Formula & Case & Functional & Remark & d(Hf_ads–Pt_surf), shortest [Å] & d(N_ads–Pt_surf), shortest [Å] & Maximum relative elongation of the molecule's Hf–N bonds on adsorption [%] & net Bader charge of the adsorbed molecule [e] \\
\hline
bare Pt(111) & (cyclopentadienyl)tris(dimethylamido)hafnium adsorbed, 1.07 nm² cell & r2SCAN+rVV10 & its electronic state is in doubt & 2.94 & 2.13 & 8 & 0.62 \\